Simulation summary

We ran r2SCAN on an O atom (of a hydroxyl; neighbours Zn at 2.07 Å (which has 5 O), In at 2.30 Å (5 O); H at 0.971 Å; 0.97 Å from the defect) at interstitial H (charge -1; as a hydroxyl; nearest metals Zn at 2.4 Å, Ga at 2.4 Å, Zn at 2.5 Å, In at 2.7 Å and In at 2.8 Å) in amorphous InGaZnO4 (remark: such values missed their lab check; a learned potential made the glass; metals trap two of the electrons, and in HSE06 such forms are almost never as stable as charge +1) and found that its ¹⁷O C_Q is -5.98 MHz and its quadrupolar asymmetry parameter ηQ is 0.53. When an O atom (bonded to 3 Ga; 1.76 Å from the defect) at interstitial H (charge -1; as a hydroxyl; nearest metals Ga at 2.4 Å, Ga at 2.4 Å, Ga at 2.5 Å, Ga at 2.8 Å and Ga at 3.2 Å) in amorphous-phase Ga₂O₃ is calculated with r2SCAN (remark: such values missed their lab check; a learned potential made the glass; metals trap two of the electrons, and in HSE06 such forms are almost never as stable as charge +1; includes a lasting rearrangement of the glass), the ¹⁷O C_Q is -4.53 MHz and the quadrupolar asymmetry parameter ηQ is 0.84. We ran HSE06 on r2SCAN geometries on an O atom (bonded to 4 Zn; 3.45 Å from the defect) at interstitial H (charge -1; as a hydroxyl; nearest metals Zn at 2.5 Å, Zn at 2.6 Å, Zn at 2.7 Å, Zn at 3.0 Å and Zn at 3.0 Å) in amorphous oxide of Ga and Zn in the atomic ratio 1:5 (remark: such values missed their lab check; a learned potential made the glass; it may ionize in a larger cell; metals trap two of the electrons, and in HSE06 such forms are almost never as stable as charge +1) and found that its ¹⁷O C_Q is 2.12 MHz. We ran LAK on r2SCAN geometries on an O atom (neighbours Ga at 1.98 Å (which has 4 O), In at 2.12 Å (5 O), Zn at 2.15 Å (5 O), In at 2.19 Å (6 O); 3.67 Å from the defect) at interstitial H (charge -1; as H on metal; nearest metals Ga at 1.8 Å, In at 2.0 Å, Zn at 2.5 Å, In at 3.1 Å and Ga at 3.2 Å) in In-Ga-Zn oxide (amorphous, 2:1:1 metal atomic ratio) (remark: such values missed their lab check; a learned potential made the glass; usually not the lowest form at this charge; the sign means little, as η is near 1) and found that its ¹⁷O C_Q is 1.65 MHz and its quadrupolar asymmetry parameter ηQ is 0.92.